First-principles data

GGA-PBE gives CaF2-type NiSi2 an enthalpy of formation of -0.35 eV per atom. Measurements on it find a formation enthalpy of -85.8 kJ/mol, or -0.296 eV/atom. GGA-PBE gives cubic SrSnO3 an enthalpy of formation of -2.18 eV per atom. GGA-PBE predicts that Bi2 Ca1 Mg2 in P-3m1 (remark: doubtful: it includes the strain energy of another functional's geometry) has an enthalpy of formation of -0.55 eV per atom. GGA-PBE predicts that La1 Nb2 O8 Y1 in C2 has an enthalpy of formation of -3.15 eV per atom. r²SCAN+rVV10 gives ordered W0.5Mo0.5Se2 in P-6m2 an enthalpy of formation of -0.68 eV per atom. SevenNet-l3i5 (machine-learned potential) gives Co1 Cu2 Pd3 Sn6 in P-3m1 an enthalpy of formation of -0.27 eV per atom. r²SCAN+rVV10 predicts that Cd1 O2 Sn1 in Cmc2_1 (remark: doubtful: it includes the strain energy of another functional's geometry) has an enthalpy of formation of -1.32 eV per atom. LDA gives As1 O8 Ta1 Y2 in Cm (remark: doubtful: it includes the strain energy of another functional's geometry) an enthalpy of formation of -3.07 eV per atom. PET-MAD-S 1.6 (machine-learned potential) gives Ge1 Sb2 Se4 in I-4m2 an enthalpy of formation of -0.12 eV per atom. revPBE gives Au1 Bi1 Br6 Cs2 in P4/mmm (remark: doubtful: it includes the strain energy of another functional's geometry) an enthalpy of formation of -0.98 eV per atom. r²SCAN predicts that B1 In1 N2 in C2/m (remark: doubtful: it includes the strain energy of another functional's geometry) has an enthalpy of formation of -0.08 eV per atom. GGA-PBE gives ordered NaCl0.75Br0.25 in I4/mmm an enthalpy of formation of -1.78 eV per atom.